{"compound": "ordered CaZn0.5Cd0.5As", "space_group": "P2/m, #10", "method": "MACE-MPA-0 (machine-learned potential)", "mean atomic volume [Å^3/atom]": 24.9}
{"compound": "Na2TaNbO6", "space_group": "R3", "method": "SCAN", "mean atomic volume [Å^3/atom]": 11.9}
{"compound": "PdPtGe", "space_group": "P4/nmm, #129", "method": "MACE-MPA-0 (machine-learned potential)", "mean atomic volume [Å^3/atom]": 16.2}
{"compound": "RbC", "space_group": "Pnma, #62", "method": "PET-OMAD-S (machine-learned potential)", "mean atomic volume [Å^3/atom]": 26.3}
{"compound": "PdNi2RhO6", "space_group": "R3, #146", "method": "r2SCAN meta-GGA", "mean atomic volume [Å^3/atom]": 10.1}
{"compound": "SrAu2SnSe4", "space_group": "I222, #23", "method": "r2SCAN meta-GGA", "mean atomic volume [Å^3/atom]": 28.8}
{"compound": "Fe4CoPd2Ni", "space_group": "P4/mmm, #123", "method": "DFT (PBEsol)", "mean atomic volume [Å^3/atom]": 12.0}
{"compound": "SrMg6La5", "space_group": "Immm", "method": "PET-MAD-S 1.6 (machine-learned potential)", "mean atomic volume [Å^3/atom]": 32.2}
{"compound": "ordered ZrPtSi0.5Ge0.5", "space_group": "Pmn2_1, #31", "method": "DFT (PBEsol)", "mean atomic volume [Å^3/atom]": 16.4}
{"compound": "Ca2PtO4", "space_group": "Pbam, #55", "method": "MACE-MPA-0+D3(BJ) (machine-learned potential)", "mean atomic volume [Å^3/atom]": 12.5}
{"compound": "ordered Mo2.5W0.5FeS4", "space_group": "P1, #1", "method": "DFT (PBEsol)", "mean atomic volume [Å^3/atom]": 16.0}
{"compound": "InSnGaTe3", "space_group": "Fmm2", "method": "HSE06 hybrid DFT", "mean atomic volume [Å^3/atom]": 29.2}
{"compound": "ordered CdS0.25Se0.75", "space_group": "C2/m, #12", "method": "DFT (PBEsol)", "mean atomic volume [Å^3/atom]": 21.6}
{"compound": "Ru2CoAl2", "space_group": "I4/mmm, #139", "method": "r2SCAN meta-GGA", "mean atomic volume [Å^3/atom]": 13.3}
{"compound": "K2CdPbO4", "space_group": "P2/m", "method": "mBEEF", "mean atomic volume [Å^3/atom]": 15.8}
{"compound": "Ga2GeO5", "space_group": "Cmcm, #63", "method": "HSE06 hybrid DFT", "mean atomic volume [Å^3/atom]": 10.7}